Formula, Space group, Method, Result
LiYI4, C2/m, r2SCAN+rVV10, electron mass within layers 0.69 m_e; electron density of states mass 4.8 m_e; effective density of conduction states at 300 K 2.6e+20 per cm³; distance to the next conduction band 1.24 eV; hole mass 1.5 m_e; hole mass within layers 3.3 m_e
iron(II) perrhenate, C2/m, r2SCAN+U+rVV10, electron mass within layers 1.3 m_e; electron density of states mass 1.1 m_e; effective density of conduction states at 300 K 3e+19 per cm³; distance to the next conduction band of its spin 0.51 eV; distance to the conduction bottom of the other spin 0.48 eV; hole mass 4.8 m_e
hafnium trisulfide, P21/m, r2SCAN+rVV10, electron mass within layers 0.45 m_e; electron density of states mass 1.4 m_e; effective density of conduction states at 300 K 4e+19 per cm³; distance to the next conduction band 0.64 eV; hole mass 0.86 m_e; hole mass within layers 0.61 m_e
YPSe2S2, P-1, r2SCAN+rVV10, electron mass within layers 0.72 m_e; electron density of states mass 1.6 m_e; effective density of conduction states at 300 K 5.3e+19 per cm³; distance to the next conduction band 0.48 eV; hole mass 2.1 m_e; hole mass within layers 1.7 m_e
SrNi(CN)4·5H2O, C2/m, r2SCAN+rVV10, electron mass within layers 2.6 m_e; electron density of states mass 2.4 m_e; effective density of conduction states at 300 K 9.3e+19 per cm³; distance to the next conduction band 1.23 eV; hole mass 2.7 m_e; hole density of states mass 7.5 m_e
As2P, Cm, r2SCAN+rVV10, electron mass within layers 0.34 m_e; electron density of states mass 1.2 m_e; effective density of conduction states at 300 K 3.2e+19 per cm³; distance to the next conduction band 0.62 eV; hole mass 0.36 m_e; hole mass within layers 0.45 m_e
AgUCl6, C2/m, r2SCAN+rVV10, electron mass within layers 43 m_e; electron density of states mass 24 m_e; effective density of conduction states at 300 K 2.9e+21 per cm³; distance to the next conduction band of its spin 0.00 eV; hole mass 1.5 m_e; hole mass within layers 1.2 m_e
ZnPSeS2, C2/m, r2SCAN+rVV10, electron mass within layers 0.23 m_e; electron density of states mass 0.30 m_e; effective density of conduction states at 300 K 4.2e+18 per cm³; distance to the next conduction band 1.03 eV; hole mass 0.72 m_e; hole mass within layers 0.50 m_e